Compound, Space group, Theory, Remark, Result
Ca2Ge2Si, C2/m, r2SCAN, "metallic, and in good metals electrons carry most of the heat", bulk/shear modulus ratio 1.60; speed of sound (longitudinal) 5.04 km/s; speed of sound (transverse waves) 2.94 km/s; Debye-averaged speed of sound 3.26 km/s; Debye temperature 342 K; κ_min 0.75 W/m-K
NpHICl, R3m, r2SCAN+rVV10 shifted to the HSE06 gap, -, long-wavelength refractive index 2.11; high-frequency dielectric constant 4.47; index of refraction n for 589 nm light 2.18; birefringence in the long-wavelength limit 0.075; Δn(589 nm) 0.094; V-number 22